- 2H-MoTe2:N (P63/mmc, [N] = 5.4×10²⁰ cm⁻³, 2.08% of Te sites), non-SOC calculation, bulk layered phase, ordered array of charge-neutral dopants, undoped lattice constants from r2SCAN+rVV10: TASK on r²SCAN+rVV10 geometries (remark: not checked against measurements; its carriers are neither clearly free nor bound; the valence band edge is ill-defined) calculated average majority-spin in-gap impurity band energy relative to the VBM 0.13 eV, calculated offset from the valence band maximum to the bottom of the majority-spin in-gap dopant band 0.04 eV, calculated majority-spin in-gap impurity band maximum above the valence band edge 0.22 eV, proportion of majority-spin in-gap impurity band states occupied by electrons 89 %, projection of the spin-up (majority) in-gap impurity band onto the N atom 7 %, weight of the majority-spin in-gap impurity band on the neighbors of N 16 %
- SiGe (F-43m) at 6.25% Mn occupancy of the Ge site (1.5×10²¹ Mn atoms per cm³), neutral dopants arranged periodically in an ordered alloy, fixed undoped r2SCAN cell, without spin-orbit interaction: TASK on r²SCAN geometries (remark: not checked against measurements; its carriers are neither clearly free nor bound; the valence band edge is ill-defined) calculated average majority-spin in-gap impurity band energy relative to the VBM 0.20 eV, calculated offset from the valence band maximum to the bottom of the majority-spin in-gap dopant band -0.20 eV, calculated majority-spin in-gap impurity band maximum above the valence band edge 0.80 eV, proportion of majority-spin in-gap impurity band states occupied by electrons 12 %, projection of the spin-up (majority) in-gap impurity band onto the Mn atom 24 %, weight of the majority-spin in-gap impurity band on the neighbors of Mn 26 %
- cubic ZnS (F-43m) containing 8.0×10²⁰ cm⁻³ substitutional In on Zn sites (3.12% site fraction), neutral dopants in a periodic supercell, undoped r2SCAN lattice parameters, without SOC: r2SCAN meta-GGA (remark: not checked against measurements; its carriers are neither clearly free nor bound) calculated average majority-spin in-gap impurity band energy relative to the VBM 2.57 eV, calculated offset from the valence band maximum to the bottom of the majority-spin in-gap dopant band 2.26 eV, calculated majority-spin in-gap impurity band maximum above the valence band edge 2.63 eV, proportion of majority-spin in-gap impurity band states occupied by electrons 97 %, projection of the spin-up (majority) in-gap impurity band onto the In atom 44 %, weight of the majority-spin in-gap impurity band on the neighbors of In 43 %